compound, symmetry, system, theory, remark, result
RbCaYCl6, P-31c, -, r2SCAN+rVV10, -, ab-plane hole mass 13 mₑ; hole mass parallel to the c-axis 4.3 mₑ
YIr6B5, C2/m, -, r2SCAN meta-GGA, -, colour parameter L* 76; CIELAB red-green coordinate a* 0.00; CIELAB b* 2; C* 2
ScWB4, P6/mmm, -, r2SCAN meta-GGA, -, nearest-neighbour B–B distance 1.77 angstrom; minimum tungsten–boron bond distance d_min 2.41 angstrom; minimum scandium–boron bond distance d_min 2.49 angstrom
Y3Sc4Ir4, Immm, -, r2SCAN meta-GGA, -, average QTAIM charge of Y 1.66 e; average QTAIM charge of Sc 1.44 e; average QTAIM charge of Ir -2.69 e
α-ThSi2, -, -, r2SCAN meta-GGA, -, spectral width of the hyperbolic regime 0.00 eV; average interband ε₂ between 800 and 2500 nm 49
ordered Ba0.5Sr0.5ZnGa, P-3m1, -, r2SCAN meta-GGA, -, theoretical energy gap 0.00 eV
ordered Zr0.5Ti0.5NiSn, Pm, -, HSE06 hybrid DFT, -, theoretical energy gap 0.57 eV
ordered ScHf0.5Zr2.5, I4mm, -, r2SCAN meta-GGA, -, crystallographic density Dx 6.40 g/cc
Nb4V2Si5, Ibam, -, r2SCAN meta-GGA, -, EFG tensor eigenvalue Vzz for V -4.66 ×10²¹ V/m²; (Vxx − Vyy)/Vzz at the V site 1; V NQCC (absolute value) 5.85 MHz; highest pure quadrupole resonance frequency of vanadium 1.12 MHz
ReH7C2O5, P-1, -, r2SCAN+rVV10, -, single-crystal elastic constant C44 13.4 GPa; single-crystal elastic constant C55 8.5 GPa; single-crystal elastic constant C66 9.4 GPa; single-crystal elastic constant C14 -0.7 GPa; single-crystal elastic constant C15 -4.7 GPa; single-crystal elastic constant C16 0.1 GPa
Cu3Fe4(PO4)6, P-1, -, r2SCAN+U, -, single-crystal elastic constant C44 49.6 GPa; single-crystal elastic constant C55 49.9 GPa; single-crystal elastic constant C66 49.7 GPa; single-crystal elastic constant C14 -4.7 GPa; single-crystal elastic constant C15 -11.6 GPa; single-crystal elastic constant C16 3.1 GPa
NiPd2F8, C2/m, -, r2SCAN+U, -, Ni 3d orbital occupancy per atom 8.1; centroid of the occupied Ni 3d PDOS (E_VBM = 0) -1.91 eV; Pd 4d orbital occupancy per atom 7.9; centroid of the occupied Pd 4d PDOS (E_VBM = 0) -2.49 eV; F 2p orbital occupancy per atom 5.6; centroid of the occupied F 2p PDOS (E_VBM = 0) -3.30 eV
NaNdS2, R-3m, -, HSE06 hybrid DFT, 4f levels left out, theoretical energy gap 3.07 eV
TlPuSe2, R-3m, -, r2SCAN+rVV10, -, formation energy -1.40 eV per atom
SrNF, C2/m, -, r2SCAN meta-GGA, -, single-crystal elastic constant C46 3.9 GPa
CaNiF6, R-3, -, r2SCAN+U, -, ab-plane hole mass 7.0 mₑ; hole mass parallel to the c-axis 4.8 mₑ
LaFe5P3, Cmcm, -, r2SCAN+SOC, -, MAE density 0.37 MJ/m³; magnetocrystalline energy 0.060 meV per magnetic atom; anisotropy field Ba 0.83 T; magnetic hardness parameter √(K/(μ₀M_s²)) 0.61; theoretical (BH)_max 250 kJ/m³; spin-only magnetisation 1.12 T
MgZrS3, P2_1/m, -, r2SCAN meta-GGA, -, effective mass of holes along c* 0.48 mₑ; hole mass along the a-axis 1.4 mₑ; effective mass of holes in the b direction 1.6 mₑ
Tl2MgSnO6, R3, -, r2SCAN shifted to the HSE06 gap, -, theoretical offset of the absorption onset above the band gap 0.49 eV; lowest photon energy with direct absorption coefficient α_dir ≥ 10 μm⁻¹ 2.98 eV; direct-transition absorption coefficient α(589 nm) 0.26 per μm; ideal solar conversion efficiency of a 0.5 micron thick PV cell without phonon-assisted absorption 13.9 %
K3InNp2O9, P-3m1, 237Np Mössbauer resonance, r2SCAN meta-GGA, -, neptunium isomer shift referenced to NpAl2 -60 mm/s
MnFe8, I4/mmm, -, r2SCAN meta-GGA, -, colour parameter L* 81; CIELAB red-green coordinate a* -1; CIELAB b* 5; C* 5
Rh5Ir2Zn, I4/mmm, -, r2SCAN meta-GGA, -, DOS at EF 1.07 per eV per atom
ordered NaLiPS3, C2/m, -, r2SCAN meta-GGA, -, conduction-band density-of-states effective mass 0.65 mₑ; 300 K effective density of conduction-band states NC 1.3e+19 cm^-3; E_CB2 − E_CB1 0.92 eV; hole eff. mass 1.7 mₑ; density of states effective mass of holes 2.1 mₑ; effective density of states at the valence band edge at 300 K 7.9e+19 cm^-3
Na3CrV3Se8, R-3m, -, r2SCAN meta-GGA, -, V/N 21.8 Å³ per atom